Computed values

compound  space group  system  method  remark  lowest optical phonon frequency at Γ (imaginary shown as negative) [cm^-1]
PbCoC2O6  R-3m  -  SevenNet-l3i5 (machine-learned potential)  -  -164.3
Mn2Hg2SeTe3  Cm  -  MACE-MPA-0 (machine-learned potential)  -  19.59
UIrSb (uranium iridium antimonide)  F-43m  -  MACE-MPA-0 (machine-learned potential)  -  110.6
SrHg2P2 (strontium mercury phosphide)  P-3m1  -  PET-MAD-S 1.6 (machine-learned potential)  -  45.32
Mn4Co3Ni intermetallic  Amm2  -  r2SCAN  doubtful: a missing or small moment may come from starting with too little spin, or none  72.48
AuCu3-type uranium trialuminide  -  +0.75% strain applied along the [001] axis  PBEsol  not the ground state  182.2
Li2Cu2O3  I41/amd  -  MACE-MPA-0 (machine-learned potential)  -  26.03
Ti2VPd12  I4/m  -  SevenNet-0 (machine-learned potential)  -  65.84
Y2Ga4AlInN8  Amm2  -  PET-OMat-S (machine-learned potential)  -  101.4
Ca3Ta2O3Te4  P63  -  r2SCAN  -  -121.0
Co4AgSn5 intermetallic  P4/mmm  -  PBEsol  -  -30.75
Mn5P3  I4/mcm  -  PBEsol  -  25.53